Benchmark for BaCdSb2 (I4/mmm)

### Lattice constant c
| source | value | notes |
|---|---|---|
| PBE | 24.83 Å | calculated |
| PBEsol | 23.96 Å | calculated |
| measured | 24.16 Å | SrZnBi2 type, single crystal, X-ray diffraction |

### Lattice constant a
| source | value | notes |
|---|---|---|
| PBE | 4.604 Å | calculated |
| PBEsol | 4.526 Å | calculated |
| measured | 4.558 Å | SrZnBi2 type, single crystal, X-ray diffraction |

### Density
| source | value | notes |
|---|---|---|
| PBE | 6.208 g/cm³ | calculated |
| r2SCAN+rVV10 | 6.44 g/cm³ | calculated |
| HSEsol | 6.64 g/cm³ | calculated |
| PBEsol | 6.677 g/cm³ | calculated |
| r²SCAN | 6.31 g/cm³ | calculated |
| measured | 6.56 g/cm³ | SrZnBi2 type, single crystal, X-ray density, X-ray diffraction |